DFT results

RPBE ΔSCF on r2SCAN+rVV10 geometries run on Ru(0001) slab with an ordered (2×2) overlayer of O adatoms in threefold hcp positions (¼ monolayer), surface Ru atom (bonded to O and 9 Ru, and to Cl of the adsorbate; 1.1 Å below the adsorbate-free surface's top heavy atom; one of 3 alike) beside reacted ClF3 (split into Cl (on Ru) and 3 × F (on Ru)), adsorption density 0.99 nm⁻² (remark: its lab check passed, but had no case like this; other products may be lower) finished: Ru 3d5/2 XPS peak position on a Fermi-referenced binding-energy scale calibrated with one measured line = 280.20 eV, Ru 3d5/2 binding energy shift relative to the substrate peak = 0.21 eV